DFT results

Q: What does HSE give for neutral v_{V} (next to 13 V and 1 Zn) in V8Zn (No. 139) (27-atom simulation cell, Zn-rich chemical potentials) (remark: doubtful: it includes the strain energy of another functional's geometry)?
A: The formation energy is 2.68 eV.

Task: estimate the r²SCAN result for neutral V_{O} (next to 2 Pt and 1 Sn) in SnPtO4 (No. 10) (24-atom cell, chemical potentials of the pure elements) (remark: doubtful: it includes the strain energy of another functional's geometry).
Answer: formation energy 3.14 eV

Q: What does vdW-DF3-opt1 give for neutral Sc_{i} in Y2Sc3InN6 (No. 25) (24-atom cell, chemical potentials of the pure elements)?
A: The formation energy is 4.17 eV.

Q: What does r2SCAN+SOC give for neutral Ga_{Sb} (site 4 of 4) in In5GaAs2Sb4 (No. 1) (36-atom cell, chemical potentials of the pure elements) (remark: doubtful: it includes the strain energy of another functional's geometry)?
A: The formation energy is 1.38 eV.

Q: What does PET-OMat-S (machine-learned potential) give for a neutral Al vacancy in Y3CuGa2Al3 (P31m) (27-atom cell, from the pure elements)?
A: The formation energy is 1.83 eV.

Q: What does r2SCAN+rVV10 give for neutral V_{Al} (next to 4 Al and 12 Mn) in HfMn8Al3 (No. 156) (36-atom cell, chemical potentials of the pure elements) (remark: doubtful: it includes the strain energy of another functional's geometry)?
A: The formation energy is 7.48 eV.

Q: What does GGA-PBEsol give for neutral Bi_{Pt} in PtBiSb (No. 198) (24-atom cell, chemical potentials of the pure elements)?
A: The formation energy is 2.78 eV.

Q: What does optB88-vdW give for neutral V_{Pd} (next to 8 Pd and 4 Ta) in TaPd6Bi (No. 123) (32-atom cell, chemical potentials of the pure elements) (remark: doubtful: it includes the strain energy of another functional's geometry)?
A: The formation energy is 1.49 eV.

Q: What does GGA-PBEsol give for neutral V_{K} in KMgBi (No. 129) (24-atom cell, chemical potentials of the pure elements)?
A: The formation energy is 1.71 eV.

Q: What does HSE give for neutral V_{Nb} (site 3 of 5) in TaNb5As2P4 (No. 8) (36-atom cell, chemical potentials of the pure elements) (remark: doubtful: it includes the strain energy of another functional's geometry)?
A: The formation energy is 5.36 eV.

Task: estimate the r²SCAN result for a neutral Co-on-Ir antisite in IrCo3Si2 (Pmc21) (24-atom cell, from the pure elements).
Answer: formation energy 0.41 eV

Task: estimate the HSE result for neutral V_{Te} (site 3 of 7) in CdZn7SeTe7 (No. 6) (32-atom cell, chemical potentials of the pure elements) (remark: doubtful: it includes the strain energy of another functional's geometry).
Answer: formation energy 3.35 eV